DFT results

| Crystal | Symmetry | Theory | Incompressibility [GPa] |
|---|---|---|---|
| Cu-Ni-Al compound CuNiAl | P3m1, #156 | EAM (force field) | 73 |
| In3AlAs2Sb2 | Pmm2, #25 | N12 | 50 |
| indium gallium aluminum antimonide In5GaAlSb7 | R3m, #160 | PET-MAD-S 1.6 (machine-learned potential) | 53 |
| Ti3SiB | Cmcm, #63 | PBEsol | 144 |
| Mo-Fe-Co compound Mo2Fe3Co | P6_3/mmc, #194 | MACE-MPA-0 (machine-learned potential) | 202 |
| Ta-Mo-Co compound TaMoCo10 | R-3, #148 | EAM (force field) | 176 |
| LiAlSe2 | I-42d | SevenNet-0 (machine-learned potential) | 35 |
| indium gallium aluminum arsenide InGa2AlAs4 | I-4, #82 | PBEsol | 66 |